1. Hf(0001) on LiCl(001) (rock salt structure): r²SCAN+rVV10 (remark: this method failed a lab check: a work of adhesion's change between two substrates) work of separation 0.440 J/m², work of adhesion (at most twice the metal's surface energy) 0.444 J/m², contact angle 143 degrees
2. film of rhombohedral NaHF₂ (011̄2) on cubic Si (100), coincidence cell 2: r²SCAN+rVV10 work of separation 0.318 J/m², shortest distance across 1.75 Å, interface dipole -1.81 eV
3. film of orthorhombic Pd₃B (001) on ZrSi2-type HfGe₂ (010): r²SCAN+rVV10 work of separation 3.14 J/m², shortest distance across 2.30 Å, contact potential 1.16 eV
4. film of cubic Si (110) on SiC (110) (F4̄3m): r²SCAN+rVV10 work of separation 3.45 J/m², shortest distance across 1.88 Å, interface dipole 0.140 eV
5. film of orthorhombic CaZrO₃ (100) on cubic PbTe (110): r²SCAN+rVV10 work of separation 0.602 J/m², shortest distance across 2.37 Å, interface dipole -0.530 eV
6. film of rhombohedral CuAlO₂ (011̄2) on orthorhombic GeS (100): r²SCAN+rVV10 work of separation 0.524 J/m², shortest distance across 2.69 Å, interface dipole 0.0503 eV
7. film of monoclinic TaON (100) on HfO₂ (001) (Pbca), coincidence cell 3: r²SCAN+rVV10 work of separation 3.19 J/m², shortest distance across 1.96 Å, interface dipole -0.0670 eV
8. film of orthorhombic BiF₃ (010) on cubic NaF (100): r²SCAN+rVV10 work of separation 0.347 J/m², shortest distance across 2.27 Å, interface dipole 1.30 eV
9. film of hexagonal Nb₃S₄ (101̄0) on cubic TaN (100): r²SCAN+rVV10 work of separation 1.82 J/m², shortest distance across 2.17 Å, contact potential 0.516 eV
10. film of cubic YB₁₂ (111) on hexagonal SrPd₅ (0001): r²SCAN+rVV10 work of separation 4.70 J/m², shortest distance across 2.33 Å, contact potential 1.97 eV
11. P21/c HfO2(11-1) on P4/ncc Sr3SiO5(101): r²SCAN+rVV10 work of separation 2.14 J/m², shortest distance across 1.99 Å, interface dipole 1.89 eV
12. film of half-Heusler VFeSb (110) on cubic Ge (110): r²SCAN+rVV10 work of separation 3.05 J/m², shortest distance across 2.30 Å, interface dipole -0.0989 eV
13. film of hexagonal ScB₂ (112̄0) on orthorhombic TlF (100): r²SCAN+rVV10 (remark: this method failed a lab check: work of separation) work of separation 0.896 J/m²
14. film of tetragonal TeO₂ (101) on rhombohedral RbSmSe₂ (101̄4): r²SCAN+rVV10 work of separation 0.626 J/m², shortest distance across 2.40 Å, interface dipole 0.255 eV
15. film of fluorite-type PrH₂ (111) on cubic Fe (111): r²SCAN+rVV10 work of separation 2.85 J/m², shortest distance across 1.74 Å, contact potential -1.08 eV
16. film of rock-salt NiO (100) on rhombohedral KYS₂ (101̄4): r²SCAN+rVV10 work of separation 0.625 J/m², shortest distance across 2.56 Å, interface dipole 0.824 eV